Calculated properties

Fe3Mn2 [Fmmm]; DFT (PBEsol); maximum distance from Fe to its first-shell neighbors 2.422 angstrom
triiron carbide (Fe3C) [Pnma], +0.75% equibiaxial strain in (100); DFT (PBEsol); maximum distance from Fe to its first-shell neighbors 1.968 angstrom
NiFe4 [Fmmm], -2% equibiaxial strain in (001); DFT (PBEsol); maximum distance from Fe to its first-shell neighbors 2.433 angstrom; strain along the (001) plane normal 1.557 %
berthierite (FeSb2S4) [Pnma], -2.4% equibiaxial strain in (001); r2SCAN meta-GGA; maximum distance from Fe to its first-shell neighbors 2.355 angstrom; strain along the (001) plane normal 2.101 %